First-principles data

the reaction Zn(C2H5)2* + MoOF4* → Zn(C2H5)2F* + MoOF3* on Mo(110)
functional: r2SCAN+rVV10//rev-vdW-DF2
remark: the same calculation in rev-vdW-DF2 missed its lab check; the barrier may be too low, as DFT didn't follow the whole path
activation barrier with respect to the separately adsorbed reactants: 0.29 eV

C2/m β-Ga2O3 with 2.5% Ge substitution on the Ga sublattice (9.5×10²⁰ dopants/cm³), ordered neutral dopants, site CN = 4 (O neighbors), undoped-host lattice (r2SCAN), site sym. m, w/o SOC
functional: TASK on r2SCAN geometries
remark: not checked against measurements; another form is close in energy, and other methods may prefer it
doping-induced valence band edge shift (aligned at the host cores): -0.031 eV
unfolded spectral weight of the valence band maximum: 97 %
percentage contribution of germanium to the valence band maximum (VBM): 0.0 %
ΔEC on doping (host-core aligned): -0.138 eV
fraction of spectral weight preserved at the conduction band edge: 98 %
Ge-projected weight of the conduction-band edge: 2.9 %